Q: What does rev-vdW-DF2//r²SCAN+rVV10 give for tricarbonyl(2,3-dimethylbutadiene)ruthenium adsorbed on a full inhibitor layer of trimethoxy(propyl)silane (bound by Si(nPr)(OMe)3 → SiC5H13O2* + CH3O*; 1.7 per nm²) on clean (100) surface of TiN (1.78 nm² of surface per supercell) (remark: not checked against measurements; its electronic state is in doubt)?
A: The molecular adsorption energy (negative if bound) is -0.49 eV.

Q: What does rev-vdW-DF2 give for CO(ads) on CoAl(110) with Al/Co termination?
A: The nearest surface Co distance from adsorbate C is 1.73 Å and the d_C–O of the adsorbed species is 1.16 Å.

Task: estimate the LAK on r²SCAN geometries result for an In atom (neighbours O at 2.09, 2.12, 2.19, 2.19, 2.25 and 2.29 Å; nearest metal Ga at 2.77 Å; 2.64 Å from the defect) at interstitial H (charge 0; as H on metal; nearest metals Zn at 1.7 Å, In at 2.6 Å, In at 2.7 Å, Zn at 3.0 Å and Ga at 3.0 Å) in amorphous phase of In-Ga-Zn-O with 3:1:2 cation stoichiometry (remark: a learned potential made the glass; the structure isn't a minimum in HSE06; this form is never the stable one in HSE06).
Answer: s contribution to the local spin moment in the PAW sphere -0.003 electrons, spin-up minus spin-down p occupancy of the atom's PAW sphere -0.003 electrons and net spin of d character in the atom's projector augmented-wave sphere 0.000 electrons

Task: estimate the r2SCAN result for yttrium-doped wurtzite GaN (16.7% of cation sites) ((0001) monodomain film, in-plane biaxial strain +3%, a single quasi-random Ga40Y8N48 configuration) (remark: not checked against measurements).
Answer: C11 250 GPa, C12 98 GPa, C13 95 GPa, C33 245 GPa and C44 86 GPa

Task: estimate the r²SCAN-D4//ωB97X-D3(BJ) result for the gas-phase dissociation nPr → C2H4 + CH3 (parent molecule: propyl radical) (remark: not checked against measurements).
Answer: ΔE_diss(0 K) 1.07 eV

Q: What does PBEsol give for polar orthorhombic (Pca2_1) HfO2, Sn on 3.12% of cation sites, uncompensated O vacancies on 1.56% of O sites (fully relaxed at zero stress, one Hf31SnO63 special quasirandom structure, uniform switching path that exchanges the polar and spacer layers) (remark: the same calculation in r2SCAN+rVV10 missed its lab check; another path to the same state is lower; real films switch at far lower fields)?
A: The intrinsic Ec from the steepest slope of the path (forward) is 15.7 MV/cm and the backward-switching intrinsic Ec, from the steepest gradient of the energy–polarization path is 13.4 MV/cm.

Task: estimate the r²SCAN+rVV10 result for Zn/Hf co-substituted wurtzite GaN with cation-site fractions of 16.7% Zn and 16.7% Hf (fully relaxed, single Ga32Zn8Hf8N48 SQS, single domain) (remark: not checked against measurements).
Answer: 33 component of the piezoelectric stress tensor e 1.61 C/m2, 31 component of the piezoelectric stress tensor e -0.51 C/m2, 15 component of the piezoelectric stress tensor e -0.28 C/m2 and substrate-clamped piezoelectric coefficient (e31,f) -1.20 C/m2

Q: What does r²SCAN+rVV10 give for HfCp2Cl2 adsorbed on hydroxylated α-Al2O3(0001), with 15.3 bridging OH per nm² (coverage 0.73 per nm², intact) (remark: not checked against measurements)?
A: The binding energy to the surface (negative if bound) is -0.99 eV.

Task: estimate the ωB97M(2)//PBE0-D3(BJ) result for the gas-phase reaction [Mg(OtBu)2]2 → 2 Mg(OtBu)2 (remark: not checked against measurements).
Answer: enthalpy of dissociation at 298 K 298.9 kJ/mol

Task: estimate the r2SCAN result for Cl substituting for Co at the coincidence interface of Si-terminated CoSi2(111) with bcc Ta(110) (one solute atom per 1.22 nm², matched at 5:8 surface cells, rotated by 24.7°, Ta strained by 0.5% and -1.5%) (remark: this method missed its lab check; an idealized interface, with no sites tried inside the Ta; the conductor would break within itself first).
Answer: change in Griffith work of interfacial separation per solute atom (Rice-Wang, negative if embrittling), solute on the tantalum fracture surface -4.58 eV and W_sep(segregated) − W_sep(clean), solute on the Ta free surface -0.60 J m-2

Q: What does r²SCAN+rVV10 give for a Br atom (bonded to Zr of the surface; accepting 2 H bonds from O) of reacted HBr (split into Br (on Zr) and H (on O)) on (-111)-oriented monoclinic ZrO2 after surface hydroxylation (4.5 × 10¹⁴ OH/cm² in bridging sites) (adsorption density 0.75 nm⁻²) (remark: other products may be lower)?
A: The adsorbate–surface Br–Zr bond length is 2.79 Å, the minimum H-to-acceptor distance in H-bonds accepted from oxygen donors is 2.29 Å and the z − z(top heavy atom of the adsorbate-free surface) is 1.1 Å.

Task: estimate the non-spin-polarized r²SCAN+rVV10//rev-vdW-DF2 in VASP result for the reaction AlHI* → AlI* + H* on NiAl(110) (remark: the same calculation in rev-vdW-DF2 missed its lab check; these minima needn't be the lowest).
Answer: Ea (forward, from the last local minimum before the TS) 0.060 eV and reverse reaction barrier, Eb,rev, from the minimum reached by downhill relaxation from the TS to the product side 0.183 eV